First-principles data

Ga-terminated GaAs(001)/Al2O3 heterostructure, Ga dangling bond (backed by two As and one O) (charge -1; 0.1 Å into the GaAs from the interface; nearest its centre are Ga at 0.0 Å, O at 2.1 Å and As at 2.6 Å) in a stack / PBEsol on HSE06 geometries (remark: atoms' shifts narrowly missed their lab check; one small model of the interface) / defect-induced initial-state Ga 2p core-level shift for one atom 3.8 Å from the defect center: -0.27 eV / defect-induced initial-state Al 2p core-level shift for one atom 3.8 Å from the defect center: -0.14 eV / defect-induced initial-state O 1s core-level shift for one atom 3.9 Å from the defect center: -0.20 eV / defect-induced initial-state Al 2p core-level shift for one atom 4.0 Å from the defect center: -0.14 eV
OH-terminated α-cristobalite SiO2(101) with 4.9 single Si-OH groups per nm², band of the antisymmetric O-C stretch of CH bonded to two O (mixed with the bend of CH bonded to two O; one mode per cell) at the reacting site after the step O-Ru(C5H5)* + HCOOH → O-Ru(O2CH)* + CpH (earlier: RuCp2 binds at O-H and loses Cp as CpH), slab model with a cell area of 1.6 nm² / rev-vdW-DF2 (remark: the product may have lower forms) / mean bond distance of the stretching bonds: 1.276 Å
cobalt metal (space group P63/mmc, #194), unsupported 0.79-nm-thick nanosheet with (0001) faces, made, 4 atomic layers thick, top surface covered by an ordered fluorine overlayer at 9.6 atoms nm⁻² / r2SCAN on rescaled PBEsol geometries (remark: not checked against measurements) / adsorption energy per F atom relative to ½ F2 (negative = bound, no ZPE): -3.51 eV
cubic diindium trioxide, Ti_In–N_O center, charge 0, on the In site with 6 O at 2.13 to 2.23 Å, atom: Ti with 1 N at 1.86 Å and 5 O at 2.00 to 2.32 Å, part of the defect / DFT (r2SCAN) / ground-state Bader charge of Ti: 2.22 e
the aqueous cleavage of the Si-Si bond of SiH3-SiH3 (a cluster model of silicon) by F⁻, 1 further explicit water, etchant at 1 mol/L, associative path / ωB97M-V/SMD//B3LYP-D4 (remark: this method missed its lab check; with so few waters the separated reactants lie too high, so the etchant seems too reactive) / Gibbs free energy of association of the separated reactants into the reactant complex at 25 °C: 20.8 kJ mol⁻¹ / relative free energy ΔG of the adduct IM1 at 25 °C (separated reactants taken as zero): 14.2 kJ mol⁻¹ / relative Gibbs energy ΔG of INT2 (bond cleaved, incoming group bound to the central atom, 25 °C, separated reactants as zero): 37.8 kJ mol⁻¹ / Gibbs free energy of intermediate 3 (bond cleaved, new group on the central atom) relative to the separated reactants at 25 °C: 35.7 kJ mol⁻¹ / TS4 Gibbs energy ΔG referenced to the separate reactants at 25 °C (transfer of hydrogen): 40.5 kJ mol⁻¹ / Gibbs free energy of the product complex relative to the separated reactants at 25 °C: -72.2 kJ mol⁻¹
reaction Al(C2H5)2(dmap)* → Al(C2H5)2* + dmap* on Al/Cu-terminated θ-CuAl2(101), dmap: 1-dimethylamino-2-propoxide / rev-vdW-DF2 / r(Al···O) of the scissile bond in the transition structure: 2.72 Å / imaginary frequency of the transition state (magnitude, rigid slab): 79 1/cm / net atomic Bader charges summed over the adsorbate in the transition state: -0.64 e / zero-point energy correction to the forward activation energy: -0.01 eV
iridium(IV) oxide (space group P42/mnm, #136), Zr diffusion by exchange with a vacancy, Ir-substitutional, in a pair with V_Ir, rich limits at Δμ_i = 0 or zero vacancy formation energy, whichever is reached first, without other compounds / optB86b-vdW on r2SCAN geometries (remark: the same calculation in r2SCAN missed its lab check; a structure wasn't relaxed in its final electronic state; diffusion in real samples may be far faster) / activation energy for diffusion including vacancy formation in the iridium-rich limit: 7.57 eV / activation energy for diffusion including vacancy formation in the oxygen-rich limit: 4.73 eV
reaction Al(C2H5)3* → Al(C2H5)2* + C2H5* on Al/Ni-terminated NiAl(110) precovered with 3.0 Me-amd per nm², 1.64 nm² cell, Me-amd: N,N'-dimethylacetamidinate / harmonic transition-state theory on r2SCAN+rVV10//rev-vdW-DF2 (remark: the same calculation in rev-vdW-DF2 missed its lab check on clean surfaces' barriers; the barrier may be too high, as the path starts above the reactants' lowest state; may be too fast, as any rise to the separated fragments isn't counted) / log10 of the forward rate constant in s⁻¹ at 200 °C: -5.5 / log10 of the forward rate constant in s⁻¹ at 300 °C: -3.0 / log10 of the forward rate constant in s⁻¹ at 400 °C: -1.3 / common logarithm of the reaction probability per surface collision from the gas phase at 300 °C, layer blocking not included: -15.6